Simulation summary

Calculations on gaseous Te(NCO)2 (name: bis(isocyanato)tellurium) with binary-encounter-Bethe (BEB) theory on Hartree-Fock orbitals with an ωB97M-V threshold (remark: this method missed its lab check) yield a peak total electron-impact ionisation cross-section of 12.0 Å².
With r2SCAN on r2SCAN+rVV10 geometries, we obtain for an N atom (in C6H18N3Ti; bonded to 2 C and Ti; one of 2 alike) of the adsorbed product of the step Ti(NMe2)4 → Ti(NMe2)3* + NMe2* on p(2×2) asymmetric-dimer reconstruction of clean Si(100) (θ = 0.85 nm⁻²) (remark: the product may have lower forms) a ground-state Bader charge of N of -1.24 e, a Bader charge on core-ionised N, counting the hole's positive charge of -1.19 e, a change in adsorbate Bader electron population from the ground state to the core-hole state (overestimates electron transfer) of 0.41 and an initial-state N 1s CLS range over like atoms (max − min) of 0.11 eV.
With TASK, we obtain for O on C's site near the interface of nitrided SiO2 on the polar faces of 4H-SiC (6.8 Å into the 4H-SiC from interface 1 (4H-SiC Si face (0001), SiO2 nitrided)) (remark: one site in one model; the same calculation in HSE06 missed its lab check) a thermodynamic charge-state transition energy (+2/+1) measured from the valence band top of 4H-SiC of 1.86 eV and a thermodynamic charge-state transition energy (+1/0) measured from the valence band top of 4H-SiC of 2.03 eV.
Calculations on an In atom (bonded to 6 O; 3.75 Å from the defect) at an O vacancy (charge +2; the missing O was bonded to 4 In; nearest metals In at 2.1 Å, In at 2.3 Å, In at 2.5 Å, In at 2.6 Å and In at 3.3 Å) in non-crystalline In-Zn oxide of metal composition In:Zn = 2:1 with LAK on r2SCAN geometries (remark: such values missed their lab check, which had only other elements; a learned potential made the glass) yield a ¹¹⁵In NQCC (C_Q) of -133 MHz.
Calculations on hexagonal WSe2 (2H, P63/mmc) with 6.25% F occupancy of the Se site (2.0×10²¹ F atoms/cm³) (bulk vdW solid, neutral dopant array, undoped-host lattice parameters from r2SCAN+rVV10, site point group m, SOC off) with HSE06 on r2SCAN+rVV10 geometries (remark: not checked against measurements; another form is close in energy, and other methods may prefer it) yield a fluorine character of the conduction band edge of 1.9 % and an exchange splitting of the conduction band minimum (minority minus majority spin) of -0.008 eV.
Calculations on the point defect Ir(Zn) in wurtzite ZnO in P6_3mc, #186 (charge 0, spin 3/2, about C3v symmetry, nucleus: O with 4 Zn at 1.96 to 1.98 Å, 5.02 Å from the atom with the most spin, mean of 6 alike) with r2SCAN on HSE06 geometries yield a spin density integrated over the atom's Voronoi cell of 0.003 electrons.
With ωB97M-V//r2SCAN+rVV10, we obtain for the ligand transfer F* + GaCl3 → Cl* + GaFCl2, which hands Cl to a top Ga atom (originally bonded to 3 F and 2 O) on surface-fluorinated β-Ga2O3(010), 11.6 F nm⁻² (surface area of 1.37 nm² per cell) (remark: not checked against measurements; the ligand ends on another atom; the surface is metastable, as it has a lower form) a ΔEr from the lowest-energy bound state found to the separated products of 2.13 eV.
With rev-vdW-DF2, we obtain for an ordered monolayer of the phosphonic acid C18H39O3P (R-PO(OH)2 → RPO3* + H2, R = octadecyl) on bare Au(111) (4.58 molecules per nm², 1 per cell) (remark: this kind of calculation missed its lab check; without the herringbone reconstruction) a monolayer thickness (top atom of the uncoated surface to top atom of the molecules, excluding H) of 21.1 Å.